Calculated properties

* Hf4C2SbP [P-6m2]: DFT-HSE06 density of states N(E) averaged over approximately E_F ± 0.2 eV 0.380 states/eV per atom
* Au2Cu2SnSb [I4mm]: r2SCAN+SOC density of states N(E) averaged over approximately E_F ± 0.2 eV 0.289 states/eV per atom